RPBE gives a single W adatom on Ta(110) with Pd in a quarter of its top layer (remark: the same calculation in r2SCAN+rVV10 missed its lab check on metal adatoms; the added element's arrangement is assumed) an adatom binding energy relative to the free atom (negative = bound) of -5.629 eV. PBE0-D3(BJ) on r2SCAN+rVV10 geometries gives the reaction Y-O + H2 → Y-H + H-O of one molecule with one Y-O bond in a-Y2O3 (lowest identified by screening such bonds) (remark: barely checked against measurements; a learned potential made the glass; probably about 0.2 eV too low, to judge by coupled cluster on molecules; the search is unsure in glasses with a metal; the molecule may have easier ways to react) an energy of the transition state with respect to the separated reactants (free molecule and glass) of 0.16 eV. r2SCAN with HSE06 band edges gives Nb on Si's site in zinc-blende GeSi in F-43m a ZPL of the conduction-band-to-defect transition (initial charge state 0) of 0.66 eV. HSE06 predicts that substitutional Ru on the Ti site in rutile (titanium dioxide) (charge +2, spin 1, about C2 symmetry, nucleus: O with 1 Ru at 1.80 Å and 2 Ti at 2.13 Å, 1.8 Å from the atom with the most spin) has a site-projected net spin of p character (PAW sphere) of 0.105 electrons. LAK ΔSCF on r2SCAN geometries predicts that an O atom (neighbours Ga at 1.85 Å (which has 4 O), Zn at 1.90 Å (4 O), Zn at 1.97 Å (4 O); 3.88 Å from the defect) at interstitial H (charge -1; as H on metal; nearest metals Ga at 1.6 Å, Ga at 2.4 Å, Zn at 3.0 Å, Zn at 3.2 Å and Zn at 3.3 Å) in amorphous gallium-zinc oxide (1:2 Ga:Zn) (remark: not checked against measurements; a learned potential made the glass; usually not the lowest form at this charge; includes a lasting rearrangement of the glass; without the cell's charged background, about 0.2 eV higher per unit of positive charge) has an O 1s chemical shift in binding energy, referenced to the average of all O sites in the defect-free film of -0.37 eV. PBEsol on HSE06 geometries predicts that substitutional Fe on the Zr site in monoclinic zirconium dioxide in P2_1/c, #14 (charge -2, spin 2, about C1 symmetry, nucleus: O with 2 Zr at 1.99 to 2.07 Å and 1 Fe at 2.11 Å, 2.11 Å from the atom with the most spin) has a ¹⁷O A_iso of -10.5 MHz, a uniaxial hyperfine constant b of the oxygen-17 nucleus (A∥ = a + 2b) of -1.65 MHz, an oxygen-17 quadrupole coupling constant (QCC) of -1.29 MHz and a N↑ − N↓ in the atom's Voronoi cell of 0.053 electrons. RPBE on PBEsol geometries predicts that interstitial Al at the 1/2⟨110⟩ 60° dislocation in Al (aluminum) in Fm-3m, #225 (slip vector 1/2⟨110⟩ on (111), line sense along ⟨110⟩, one defect per 8.5 Å of dislocation length) (remark: the same calculation in r2SCAN missed its lab check; may not be converged with the cell's size) has an E_b to the dislocation, positive if attractive of 2.20 eV. B3LYP-D4/C-PCM gives the third intermediate in the aqueous cleavage of the Si-O bond of SiF3-OSn(OH)3 (a cluster model of a silicate of Sn) by HF with H3O⁺ (3 further explicit waters, etchant at 1 mol/L, its parts already together, associative path; at this point: adduct) a r(Si–O_leaving) of 1.845 Å. r2SCAN+rVV10//rev-vdW-DF2 predicts that solid Yb(C11H24N3)(C5H5)2 (C11H24N3 has SMILES CC(C)[N-]C(=NC(C)(C)C)NC(C)C) (crystal type: molecular, space group: Pbca, formula units per cell: 8) (remark: the same calculation in rev-vdW-DF2 missed its lab check on differences between like compounds) has an electronic energy change on sublimation (no vibrational terms) of 143.4 kJ/mol and a heat of sublimation at 298 K (approximated as static energy − 2RT) of 138.4 kJ/mol. PBEsol gives a 5-atom Pd cluster on TiN(111), with a full layer of O in the places of the next N (lowest form found, unreacted with the surface) (remark: the same calculation in r2SCAN+rVV10 missed its lab check; an idealized termination) an E_b = [n E_adatom/slab − E_cluster/slab − (n − 1) E_slab]/n of 0.79 eV, a reaction energy for cluster(N) → cluster(N−1) + isolated adatom, all adsorbed of 1.12 eV, an E/atom above the bulk metal of 1.88 eV, a cohesive energy per atom of the adsorbed cluster, including its bonding to the surface, vs. free atoms (positive = bound) of 2.56 eV and a fragmentation energy into adsorbed clusters of 3 and 2 atoms of 2.63 eV. r2SCAN+rVV10 predicts that the band of the symmetric Mo-F stretch of F bonded to Mo (one mode per cell) at the reacting site after the step O-H* + MoF6 → O-MoF5* + HF on hydroxylated (-111) face of monoclinic-phase HfO2 with singly coordinated OH at 2.3 nm⁻² and bridging OH at 2.3 nm⁻² (slab model with a cell area of 1.3 nm²) (remark: other bonds also changed, which the equation doesn't show; the product may have lower forms) has a mean bond distance of the stretching bonds of 1.843 Å and a longitudinal interatomic force constant (Cartesian IFC) of the bond of 23.6 eV/Å². PBEsol gives wurtzite AlN co-doped with Ca (4.17% of cation sites) and Ge (4.17% of cation sites) (zero stress, single Al44Ca2Ge2N48 SQS, homogeneous polarization switching via the nonpolar h-BN-like phase) (remark: not checked against measurements) a barrier height for polarization switching of 209.7 meV per formula unit, an energy of the switched state referenced to the as-built state, dopants staying on the same sites of 2.9 meV per formula unit and a spontaneous polarisation along c, taken as half the switched charge of 131.8 μC cm⁻². a mean-field microkinetic model on optB88-vdW//rev-vdW-DF2 (worse than guessing on published processes) gives thermal ALD of ZrAl3 on Al-terminated D023-ZrAl3(110) from ZrCpCl3, then Al(CH3)3, then H2 (doses: 10 Pa for 2 s then 100 Pa for 10 s then 100 Pa for 10 s, with 5 s purges) (remark: this model missed its lab check; the model has no sink for the precursor's carbon, so any that stays limits growth; no growth of ZrAl3, with solid ZrC favoured; that may be false, as this functional puts deposition too far uphill) a net Al deposition per ALD cycle at 100 °C of -0.018 atoms/nm², a net Zr deposition per ALD cycle at 100 °C of 0.00 atoms/nm², a net Al deposition per ALD cycle at 200 °C of -0.045 atoms/nm², a net Zr deposition per ALD cycle at 200 °C of 0.00 atoms/nm², a net Al deposition per ALD cycle at 300 °C of 0.00 atoms/nm² and a net Zr deposition per ALD cycle at 300 °C of 0.00 atoms/nm². r2SCAN predicts that an In atom (bonded to 6 O; 2.99 Å from the defect) at interstitial H (charge +1; as a hydroxyl; nearest metals Zn at 2.3 Å, In at 2.7 Å, Zn at 2.8 Å, In at 2.9 Å and Zn at 3.0 Å) in amorphous indium-zinc oxide (1:2 In:Zn) (remark: not checked against measurements; a learned potential made the glass; includes a lasting rearrangement of the glass; without the cell's charged background, about 0.2 eV higher per unit of positive charge; with the core hole its sign may differ) has an initial-state In 1s core-level binding energy shift relative to the In average in the defect-free film of 0.15 eV and an initial-state contribution to the In 1s binding energy shift, referenced to the same atom with no defect present of -0.01 eV. PBEsol predicts that the band of the bend of OH bonded to Si (mixed with the motion of the slab's own bonds; the higher in wavenumber of 2 such; one mode per cell) at the reacting site before the step O-H* + SiPh(OMe)3 → O-SiPh(OMe)2* + MeOH on amorphous SiO2 with 4.1 OH/nm² (slab model with a cell area of 1.5 nm²) (remark: not checked against measurements; one small patch, and a learned potential made the glass; less sure, as it couples to atoms that were held; rough, from few k-points) has an infrared band strength per cell, summed over the two in-plane axes of 280 km/mol. ωB97X-V predicts that the product complex of the gas-phase ligand exchange MoO2(C2H5)Cl + Zn(C2H5)2 → MoO2(C2H5)2 + Zn(C2H5)Cl (singlet) has a separation of the zinc and chlorine atoms between which the reaction forms a bond of 2.29 Å and a Zn–Cl Mayer BO (bond made in the reaction) of 0.58.